With TASK, we obtain for an O vacancy near the interface of SiO2 on both polar faces of 4H-SiC (2.5 Å into the amorphous SiO2 from interface 2, the C face, (000-1), of 4H-SiC against SiO2, at a site bonded to 2 Si) (remark: one site in one model; shallow levels aren't counted) a thermodynamically stable charge state with EF at the 4H-SiC valence band maximum of 2 e and an equilibrium charge state at EF = EC in 4H-SiC of 0.00 e.